| Compound | Symmetry | Theory | Remark | Shortest distance from Mn to its first shell of neighbours [Å] | Longest distance from Mn to its first shell of neighbours [Å] |
|---|---|---|---|---|---|
| thortveitite-type manganese pyrovanadate | - | HSE06 | - | 2.120 | 2.323 |
| monoclinic Hf$_{2}$ZrVMn$_{2}$Si$_{4}$ | Cm | r2SCAN | - | 2.216 | 2.392 |
| YMn3Ga9 | C2/m, monoclinic | PBEsol | - | 2.492 | 2.727 |
| monoclinic Fe$_{2}$PdMn$_{6}$ | C2/m | PBEsol | not the ground state; doubtful | 2.373 | 2.775 |
| monoclinic Mn$_{2}$Pd$_{3}$Ni | C2/m | r2SCAN | - | 2.632 | 3.001 |